| Formula | Symmetry | System | Method | ΔHf [eV atom⁻¹] |
|---|---|---|---|---|
| FeCo2Sn3As4 | C2/c | no spin | r2SCAN+rVV10 | -0.1 |